compound  symmetry  functional  calculated VBM–CBM gap [eV]
triclinic BaMg15Cd8Te8Se16  P1  HSEsol  2.64
orthorhombic Cd2TiO4  Pbam  DD-RSH-CAM with spin-orbit coupling  3.81
orthorhombic sodium pentafluorotellurate(IV)  Pnma  hybrid DFT (HSE06)  6.88
Zr7N8  C2/m  r²SCAN+rVV10  0.00
orthorhombic ScInTe3  Cmc21  hybrid DFT (HSE06)  1.30
kesterite AZTS  -  an optimally tuned hybrid with spin-orbit coupling  2.05
rhombohedral Ba2Pb(AsO4)2  R-3m  DFT (r2SCAN)  4.48
tetragonal ordered Ba0.75Ca0.25ZrO3  I4mm  hybrid DFT (HSE06)  4.77